First-principles data

Compound, Symmetry, Method, Result
AlTa3, "Pm-3n, cubic", DFT-r2SCAN, unscreened intraband plasma energy 4.60 eV; lowest plasmon excitation energy 19.71 eV; solar absorptance αs (opaque) 39 %; fraction of daylight transmitted by a 10-nm-thick film 16 %; average imaginary part of the interband relative permittivity (800–2500 nm) 34
Ca2Cu4Ga5, "Immm, orthorhombic", DFT-r2SCAN, unscreened intraband plasma energy 4.38 eV; minimum unscreened ħω_p over polarizations 3.22 eV; lowest plasmon excitation energy 13.11 eV; −Re(ε)/Im(ε) at a wavelength of 633 nm 0.33; solar absorptance αs (opaque) 37 %; fraction of daylight transmitted by a 10-nm-thick film 26 %
InNbRh2, "I4/mmm, tetragonal", DFT-r2SCAN, unscreened intraband plasma energy 3.16 eV; minimum unscreened ħω_p over polarizations 2.39 eV; lowest plasmon excitation energy 13.08 eV; solar absorptance αs (opaque) 45 %; fraction of daylight transmitted by a 10-nm-thick film 15 %; hyperbolic bandwidth 0.00 eV
Pt3W, "I4/mmm, tetragonal", DFT-r2SCAN, unscreened intraband plasma energy 5.09 eV; minimum unscreened ħω_p over polarizations 3.95 eV; solar absorptance αs (opaque) 39 %; fraction of daylight transmitted by a 10-nm-thick film 12 %; hyperbolic bandwidth 0.00 eV; average imaginary part of the interband relative permittivity (800–2500 nm) 36